First-principles data

Within transition-state theory on rev-vdW-DF2//r2SCAN+rVV10 (no better than guessing on published processes), the initial uptake of MoCl5 after the inhibitor aniline (100 Pa; a full layer wherever it stays) on bare Mo(110) versus α-cristobalite SiO2(101) with 4.9 NH2 per nm² (precursor supplied at 10 Pa) (remark: this method missed its lab check on sticking probabilities; first steps on ideal surfaces, not a film's selectivity; the slab has a lower form; this approach missed its lab check on selectivity) is found to have a log10 of the uptake rate on Mo(110) over that on aminated cristobalite (400 °C) of -3.2 and a log10 of the uptake rate on Mo(110) over that on aminated cristobalite (550 °C) of -2.9.